Calculated properties

| compound | symmetry | case | method | remark | result |
|---|---|---|---|---|---|
| Cu2PdTe6 | No. 162 | neutral V_{Cu} center | r2SCAN+rVV10 | - | change of the net moment by a vacancy 0.00 μB |
| Ba4Sr2B36N | No. 99 | non-spin-polarized | r²SCAN | - | energy of formation -0.48 eV/atom |
| Nd8YCr7O24 | No. 2 | - | HSE | 4f levels left out | calculated band gap 4.20 eV |
| Bi2Os2O7 | Fd-3m | - | GGA-PBEsol | - | density 10.99 g/cm³; energy above competing phases 59 meV/atom; states at Fermi level 0.24 per eV per atom |
| hexagonal delafossite CuScO2 | - | - | GGA-PBEsol | - | energy of formation -2.41 eV/atom |
| CaRhBi2 | No. 63 | - | r2SCAN+rVV10 | - | bulk modulus 73 GPa |
| CaAg2Al3 | No. 191 | - | GGA-PBEsol | - | net moment 0.00 μB/atom |
| vacancy-ordered double perovskite Rb2PdBr6 | No. 225 | (110) slab | r2SCAN+rVV10 | - | surface energy 0.23 J/m2 |
| CsCl-type MgHg | - | - | r2SCAN with the RPA's correction | - | mean energy of a set of vacancies with the RPA's correction 0.51 eV |
| ZnNiTe3O8 | C2 | - | r2SCAN+rVV10 | - | net moment 0.00 μB/atom |
| DyZnPO | No. 166 | - | HSE | - | density 6.93 g/cm³; energy above competing phases -33 meV/atom |
| Sr2ZrN2 | No. 164 | - | vdW-DF-cx | - | density 5.10 g/cm³; energy above competing phases 83 meV/atom; states at Fermi level 0.36 per eV per atom |
| HfZr3N2 | No. 38 | - | r2SCAN+rVV10 | - | energy of formation -1.43 eV/atom |
| Zr3CBi | No. 63 | (010) slab | r²SCAN | - | surface energy 1.15 J/m2 |
| BaSr2MgSi2O8 | No. 164 | face: (1 1 0) | a search for surface states (r2SCAN) | - | calculated part of the gap that surface states fill 1.72 eV; calculated reach of filled surface states into the gap 0.54 eV; calculated reach of empty surface states into the gap 1.19 eV |
| HgNO3 | No. 4 | (10-2) slab | r²SCAN | - | surface energy 0.13 J/m2 |
| Fe2AlGe | No. 225 | - | r²SCAN | - | energy of formation 0.03 eV/atom |
| beta-Ca3N2 | - | neutral V_{N} center, N-rich conditions | r²SCAN | - | defect formation energy 2.44 eV |
| Be7ZnSi8As4P12 | No. 1 | - | HSE | - | calculated band gap 1.66 eV |
| Sr2ZnO3 | C2/c | - | r²SCAN | - | density 5.29 g/cm³; energy above competing phases 10 meV/atom; cohesive energy 4.78 eV/atom |
| AgSn2As3 | No. 9 | (021) slab | r2SCAN+rVV10 | - | surface energy 0.60 J/m2 |
| Rb3AuPb4 | No. 59 | temperature: 300, doping: 20 | scattering in proportion to the density of states in r2SCAN with spin-orbit coupling | - | Seebeck coefficient with 10²⁰ electrons per cm³ at 300 K, with scattering in proportion to the density of states -98 μV/K; Seebeck coefficient with 10²⁰ holes per cm³ at 300 K, with scattering in proportion to the density of states 125 μV/K |
| TiW | No. 227 | - | r²SCAN | - | shear modulus 53 GPa; Young's modulus 144 GPa |
| Ca3Al2P4 | No. 15 | - | HSE | - | net moment 0.00 μB/atom |
| CdSiP2 | No. 122 | (103) slab | r²SCAN | - | surface energy 0.95 J/m2 |
| Ba5(BO3)3F | No. 62 | - | r²SCAN | - | elongation of the equilibrium shape 1; flatness of the equilibrium shape 1.172; share of the equilibrium shape on its main form of face 32 %; mean surface energy of the equilibrium shape 0.74 J/m²; formation energy of a 5 nm particle -3.045 eV per atom; sphericity of the equilibrium shape 0.95 |
| La2ZnNiO6 | No. 148 | (11-20) slab, non-spin-polarized | r²SCAN | - | surface energy 1.29 J/m2 |
| HfTa2Te6 | No. 12 | - | r2SCAN+rVV10 | - | barrier to sliding 3.22 meV/Å²; barrier to sliding, at the harder gap if there are two 3.22 meV/Å² |
| CaHfSi2O7 | No. 5 | - | HSE | - | calculated band gap 6.95 eV |
| HfSnO4 | No. 65 | - | r²SCAN | - | depth of the self-trapped hole's level 1.39 eV; hole self-trapping energy 0.29 eV; depth of the level of a hole self-trapped on O 1.39 eV |
| Pu2Ni3Si | No. 194 | - | r2SCAN, from the Fermi surface | - | mean plasma frequency 1.60 eV |
| CuHg2AlTe4 | No. 31 | (100) slab | r2SCAN+rVV10 | - | surface energy 0.34 J/m2 |